When Si3H8 adsorbed on Si-terminated TiSi(210) (axes b < c < a) is calculated with rev-vdW-DF2 (remark: an adsorbate has partly split), the zero-point energy change on adsorption is 0.04 eV, the net Bader charge on the adsorbate is -0.86 e, the work function change on adsorption (one adsorbate per 0.97 nm²) is 0.18 eV and the highest harmonic wavenumber of the adsorbate is 2145 cm-1.
When Mo(CO)6 adsorbed on α-cristobalite SiO2(101) with 4.9 Si-CH3 per nm² (coverage 0.61 per nm², intact) is calculated with ωB97M-V//r²SCAN+rVV10 (remark: not checked against measurements), the adsorption energy (negative if bound) is -0.43 eV.
We ran PBEsol ΔSCF on r²SCAN+rVV10 geometries on a surface Ru atom (bonded to H, O and 9 Ru; 1.1 Å below the adsorbate-free surface's top heavy atom) beside the adsorbed product of the step H2O → OH* + H* (H2O dissociates at a bond to H) on Ru(0001) slab with an ordered (2×2) overlayer of O adatoms in threefold hcp positions (¼ monolayer) (adsorbate coverage of 0.99 per nm²) (remark: the product may have lower forms) and found that its core-level Ru 3d5/2 binding energy (from the Fermi level, calibrated to one measured line) is 280.04 eV and its core-level Ru 3d5/2 binding-energy shift (relative to the substrate's own line) is 0.04 eV.
We ran RPBE//rev-vdW-DF2 on the reaction CH3N(C)CH2C* + O* → CH3N(C)CHC* + OH* on Ni(111) and found that its activation barrier from the separately adsorbed reactants is 1.22 eV.
When the gas-phase reaction TaF4(NCO) → TaF4 + NCO is calculated with CCSD(T)//PBE0-D3(BJ) (remark: not checked against measurements), the bond dissociation enthalpy at 298 K is 439.3 kJ/mol.
We ran rev-vdW-DF2//r²SCAN+rVV10 on CH4 adsorbed on fluorinated monoclinic HfO2(001), with 7.6 bridging F per nm² (coverage 0.95 per nm², intact) (remark: not checked against measurements; one of several forms of this termination; the surface is metastable, as it has a lower form) and found that its adsorption energy (negative if bound) is -0.19 eV.
When Cu substituting for Ru at the Σ3 (111)[1-10] symmetric tilt grain boundary in CsCl-type RuAl (solute coverage 1.62 atoms/nm²) is calculated with PBEsol (remark: not checked against measurements; the solute's site lies off the boundary plane), the segregation energy from the same sort of site in bulk RuAl (negative if bound) (most stable site) is 0.03 eV.
We ran LDA on PBEsol geometries on oxygen atoms inserted at random interstitial positions in cubic nickel disilicide in Fm-3m (2.9 defects per 100 lattice sites) and found that its density of states at the Fermi level is 0.29 states/(eV atom).
We ran r²SCAN-D4/SMD//B3LYP-D4 with no outer waters on the aqueous equilibrium [SiO(OH)3]⁻ + C7H6O3 ⇌ [Si(C7H4O3)(OH)3]⁻ + H2O (ligand, in any protonation state: salicylate) (remark: not checked against measurements, and ωB97M-V/SMD's mean absolute error on binding constants is 8.1 log units) and found that its log10 of the equilibrium constant at 25 °C is 4.4.
When an In atom (bonded to 5 O; 3.97 Å from the defect) at an O vacancy (charge 0; the missing O was bonded to 1 In, 1 Ga and 1 Zn; nearest metals Ga at 1.5 Å, In at 1.7 Å, Zn at 2.0 Å, Ga at 3.1 Å and Zn at 3.5 Å) in amorphous 2:1:1 indium-gallium-zinc oxide is calculated with HSE06 on r²SCAN geometries (remark: such values missed their lab check, which had only other elements; a learned potential made the glass), the quadrupole coupling C_Q of ¹¹⁵In is 192 MHz.
We ran CCSD(T)//ωB97X-D3(BJ) on the electron-impact fragmentation of LaI₂(OH) gas into the positive ion LaI₂⁺ and the negative ion OH⁻ (remark: not checked against measurements) and found that its thermochemical threshold energy at 0 K is 9.75 eV.
We ran r2SCAN on polar orthorhombic (Pca21) Hf₀.₅Zr₀.₅O₂ with Ba on 3.12% of the cation sites and compensating vacancies on 1.56% of the O sites (no applied stress, one quasirandom Zr₁₆Hf₁₅BaO₆₃ supercell, single-domain homogeneous reversal, Pbcm-mediated, O crossing from one side of the cation planes to the other) (remark: not checked against measurements) and found that its switching barrier is 153.6 meV per formula unit, its energy of the reversed state relative to the start, with the dopants left in place is 0.8 meV per formula unit and its spontaneous polarization (half the charge switched along c) is 65.4 μC/cm².
We ran rev-vdW-DF2 on CH₃C(CH₂)N* → CH₃C(CH)N* + H* on Mo(111) (remark: not checked against measurements) and found that its reaction energy (each species adsorbed separately) is -0.63 eV.
When w-ZnO:Cd with Cd at 4.17% of cation sites (cell relaxed to zero stress, single Zn₄₆Cd₂O₄₈ SQS, all units switched together via the layered hexagonal phase) is calculated with r²SCAN+rVV10, the mean travel of the anions relative to the cations is 1.254 Å and the effective charge of an anion over its travel is -2.00 e.
We ran transition-state theory with Eckart tunneling on CCSD(T)//ωB97X-D3(BJ) on the protonolysis reaction TiF₄ + CH₃CH(CH₃)OH → Ti(CH₃CH(CH₃)O)F₃ + HF in the gas phase (remark: the same calculation in ωB97M-V missed its lab check on rates; its basis overbinds saddles with such heavy atoms, so the barrier is probably too low) and found that its log10 of the rate constant in cm³ molecule⁻¹ s⁻¹ (100 °C, high-pressure limit) is -15.5, its log10 of the rate constant in cm³ molecule⁻¹ s⁻¹ (200 °C, high-pressure limit) is -15.4, its log10 of the rate constant in cm³ molecule⁻¹ s⁻¹ (300 °C, high-pressure limit) is -15.3 and its log10 of the rate constant in cm³ molecule⁻¹ s⁻¹ (400 °C, high-pressure limit) is -15.2.
When interstitial H in Ti2AlC in P63/mmc (most stable site, H taken from H2 gas) is calculated with PBEsol on rescaled r²SCAN geometries (remark: not checked against measurements), the solution energy (without zero-point energy) is -0.45 eV and the solution energy (with zero-point energy from r2SCAN) is -0.34 eV.
When CO₂ adsorbed on Si-terminated IrSi(011) (axes b < a < c) is calculated with rev-vdW-DF2, the shortest bond from adsorbate O to surface Si is 1.72 Å, the shortest bond from adsorbate C to surface Ir is 2.09 Å, the shortest bond from adsorbate C to surface Si is 2.40 Å and the longest O-C bond length within the adsorbate is 1.37 Å.
We ran rev-vdW-DF2 on the dissociation of Rh(acac)3* into Rh(acac)2* and acac* on Rh(111) with 5.1 preadsorbed O atoms per nm² (1.57 nm² cell, acac: acetylacetonate) (remark: DFT didn't follow the whole path) and found that its Rh-O distance in the transition state (breaking bond) is 2.39 Å, its magnitude of the transition state's imaginary frequency (rigid slab) is 160 cm-1, its net Bader charge on the adsorbate in the transition state is -0.49 e and its zero-point correction to the forward barrier is -0.05 eV.
When the reaction Si-C + NH3 → Si-NH2 + H-C of one molecule with one Si-C bond in Si₄₀O₄₀N₁₈C₁₀H₁₄ model of amorphous SiOCN with 11 at.% hydrogen (at one 1.98 Å bond picked for a low transition state and for a low product, with the attacked Si bonded to 2 O, 1 N and 1 C, and the leaving C to 2 H and 2 Si at angles of 97°, 109° and 140° to the bond) is calculated with transition-state theory on r²SCAN+rVV10 (remark: not checked against measurements; the glass is a bond-switching model; other bonds change too; rough, as the saddle's unstable mode wasn't resolved; no tunnelling or back reaction), the log10 of the rate per bond in s⁻¹ (in equilibrium with the gas at 1 bar, 400 °C) is 2.7 and the log10 of the rate per bond in s⁻¹ (in equilibrium with the gas at 1 bar, 900 °C) is 3.8.
When trichloro(cyclopentadienyl)hafnium adsorbed on a full inhibitor layer of aniline (bound by aniline → C6H6N* + ½ H2; 5.4 per nm²), less one molecule per cell, on clean copper (111) surface (1.48 nm² supercell, gas pressure 10 Pa) is calculated with transition-state theory on r²SCAN+rVV10 (remark: not checked against measurements; with estimated vibrations), the log10 of the equilibrium fractional coverage by the intact molecule, ignoring reactions (250 °C) is -9.4.
When gaseous Hf(OMe)3(SMe) (name: (methanethiolato)trimethoxohafnium) is calculated with ωB97X-D3(BJ), the largest O-Hf-S angle is 109 degrees.
When HfCo6Ge6 in P6/mmm (r2SCAN structure) is calculated with PBEsol + Boltzmann transport with a constant mean free path (remark: the same calculation in r2SCAN missed its lab check; so anisotropic that a polycrystal's value can lie far from the mean), the ordinary weak-field Hall coefficient at 295 K (negative if electron-like) (field along a) is 0.517 ×10⁻¹⁰ m³/C, the ordinary weak-field Hall coefficient at 295 K (negative if electron-like) (field along c) is 5.05 ×10⁻¹⁰ m³/C and the ordinary weak-field Hall coefficient at 295 K (negative if electron-like) (averaged over directions) is 2.03 ×10⁻¹⁰ m³/C.
We ran r2SCAN on an In atom (bonded to 6 O at 2.08 to 2.32 Å) in amorphous In-Ga-Zn oxide (In:Ga:Zn = 3:1:1) (defect-free, quenched sample 4) (remark: such values missed their lab check, which had only other elements; a learned potential made the glass) and found that its quadrupole coupling C_Q of ¹¹⁵In is 180 MHz and its field-gradient asymmetry η is 0.72.
When rock-salt MgO with 8 Ca for Mg in 16 formula units (one quasi-random cell, stress-free, space group P1) is calculated with r²SCAN+rVV10 (remark: not checked against measurements), the mean bond length of Ca is 2.305 Å, the shortest bond of Ca is 2.226 Å, the effective coordination number of Ca is 5.9, the largest displacement of Ca from its ideal site is 0.07 Å, the mean bond length of Mg is 2.196 Å and the shortest bond of Mg is 2.103 Å.
We ran r2SCAN on Ni on Ga's site in α-Ga2O3 in R-3c and found that its unpaired electrons (charge +1) is 0.0, its unpaired electrons (charge 0) is 1, its unpaired electrons (charge -1) is 2, its local moment on the Ni atom (charge 0, in its PAW sphere) is 0.89 μB and its local moment on the Ni atom (charge -1, in its PAW sphere) is 1.66 μB.
When anatase TiO₂ with 1 Ti replaced by Sn in a supercell of 16 formula units (P-4m2 symmetry, no external stress, undistorted anatase cell axes, a ≤ b) is calculated with PBEsol (remark: the same calculation in PBEsol on the r2SCAN+rVV10 structure missed its lab check), the optical permittivity along a is 6.59, the optical permittivity along b is 6.59 and the optical permittivity along c is 6.10.
We ran a collision-limit estimate on PBE0-D3(BJ) on the gas-phase reaction HfCp2Cl2 → HfCp2Cl + Cl (remark: not checked against measurements) and found that its log10 of an upper bound on the high-pressure rate constant in s⁻¹ (200 °C) is -32.0, its log10 of an upper bound on the high-pressure rate constant in s⁻¹ (300 °C) is -23.5 and its log10 of an upper bound on the high-pressure rate constant in s⁻¹ (400 °C) is -17.5.
We ran LDA on monoclinic (P21/c) Hf0.5Zr0.5O2 with Bi on 12.5% of the cation sites and compensating vacancies on 3.12% of the O sites (stress-free, one quasi-random Hf14Zr14Bi4O62 cell) (remark: not checked against measurements) and found that its mean optical permittivity is 5.30.
We ran rev-vdW-DF2 on the reaction SiFN(CH3)2* → SiN(CH3)2* + F* on Si-terminated C49-TiSi2(021) (axes a < c < b) (remark: not checked against measurements) and found that its reaction energy (each species adsorbed separately) is -0.07 eV.
When the gas-phase dissociative ionization e⁻ + Zn(NHMe) → Zn + NHMe⁺ (rearranged) + 2 e⁻ is calculated with r²SCAN-D4//ωB97X-D3(BJ) (remark: not checked against measurements), the thermochemical threshold energy at 0 K is 6.92 eV.
We ran r²SCAN ΔSCF on underdense amorphous InGaZnO₄ of density 4.75 g/cm³ (melt-quench model no. 1, without defects) (remark: such values missed their lab check; a learned potential made the glass) and found that its change in the mean binding-energy difference O 1s less In 3d (relative to crystalline In2O3) is 0.05 eV, its change in the mean binding-energy difference O 1s less Ga 2p (relative to crystalline β-Ga2O3) is -0.29 eV and its change in the mean binding-energy difference O 1s less Zn 2p (relative to crystalline ZnO) is -0.43 eV.
We ran HSE06 on r²SCAN+rVV10 geometries on a free-standing (110) film of 8 cation layers cut from polar orthorhombic (Pca21) ZrO2 (polar axis c, with 1 × (O added as a peroxide) on each face per 37 Å² cell) (remark: this method missed its lab check; the k-mesh can miss a band edge) and found that its ionisation energy (from the bulk band edge, mean of both faces) is 7.34 eV.